Computed values

| formula | space group | system | functional | remark | result |
|---|---|---|---|---|---|
| NiCoGe2 | No. 26 | - | GGA-PBEsol | - | density of states within about 0.2 eV of the Fermi level 0.397 states/eV per atom |
| InAgRbCsBr6 | No. 216 | - | HSE06 | - | calculated smallest direct gap 1.163 eV |
| Li3SrGaTe4 | P-43m | - | GGA-PBEsol | without LO-TO splitting | highest zone-center phonon 373 cm-1 |
| ordered In0.5Ga0.5S | No. 186 | +3% biaxial strain parallel to (0001) | PBE0@PBE | - | calculated smallest direct gap 1.874 eV |
| V2GeO | No. 65 | - | GGA-PBEsol | - | volume 12.2 Å³/atom |
| VZrS4 | - | nanosheet | GGA-PBE | - | magnetic moment 0.17 μB/atom |
| TiWCN | No. 164 | -1.5% biaxial strain parallel to (0001) | GGA-PBEsol | - | density of states at the Fermi level 0.672 states/eV per atom; energy relative to the unstrained cell 7.682 meV/atom; mean in-plane stress, positive in tension -8.445 GPa |
| NiCo3Si8 | No. 221 | - | SCAN | - | density of states within about 0.4 eV of the Fermi level 0.280 states/eV per atom |
| ZrSiC2 | P3m1 | - | SevenNet-0 (machine-learned potential) | - | volume 13.3 Å³/atom |
| AlGa2As3 | No. 8 | - | LDA | doubtful: it includes the strain energy of another functional's geometry | formation energy -0.38 eV/atom |
| Al4In7GaN12 | P3m1 | - | HSE03 | - | calculated smallest direct gap 1.364 eV |
| ordered HgS0.5Se0.25Te0.25 | No. 156 | - | r²SCAN | doubtful: it includes the strain energy of another functional's geometry | formation energy -0.22 eV/atom |
| ZrTaNb2N4 | P3m1 | +1.2% biaxial strain in the (0001) plane | GGA-PBE | - | calculated band gap 0.00 eV |
| ordered YGa0.5In0.5N2 | No. 8 | - | r²SCAN | - | calculated smallest direct gap 1.268 eV |
| Nb3TiO8 | Cmmm | - | GGA-PBE | - | density of states within about 0.4 eV of the Fermi level 0.519 states/eV per atom; shear modulus (Hill average) 95.97 GPa; Young's modulus (Hill average) 252.6 GPa |
| Zn3HgCd2Se6 | No. 156 | - | PBE+D3(BJ) | doubtful: the gap is so narrow that the bands may be inverted | hole mass (harmonic mean over directions) 0.142 m_e |